When hydroxylated monoclinic ZrO2 (001) surface with 7.5 bridging OH/nm², after uptake of 3.7 HF/nm² (cell area 1.07 nm²) is calculated with r2SCAN+rVV10 (remark: from a provisional projection), the pre-modification mean ICOHP of the back bonds to Zr that survive, at surface O that becomes bonded to 1 added H is -6.25 eV and the mean ICOHP of remaining oxygen–zirconium back bonds after the modification at surface O attached to 1 added H is -4.02 eV.